Simulation summary

trigonal Mg2 S1 Te2 Zn1 (space group P3m1) was studied in MACE-MPA-0+D3(BJ) (machine-learned potential), where its bulk modulus equals 42 GPa.